When SbAs2Se3Cl3 (P31m) is calculated with r2SCAN+rVV10, the volume is 30 Å³/atom.